First-principles data

GaSiO3 in P-31m, no. 162 / DFT (r2SCAN) / energy of formation -2.5 eV/atom